DFT results

[PET-OMat-S (machine-learned potential)] cobalt iridium nitride (Co3IrN) in Pm-3m: G_VRH = 96.59 GPa, Young's modulus E in the Hill approximation = 250.9 GPa, second-order elastic constant C11 = 347.5 GPa, second-order elastic constant C12 = 138.2 GPa, second-order elastic constant C44 = 91.56 GPa, isotropic Poisson ratio (VRH) = 0.299